## BaCeN₂ [R3̄m, no. 166]
r2SCAN meta-GGA results
volume per atom: 18.7 Å³/atom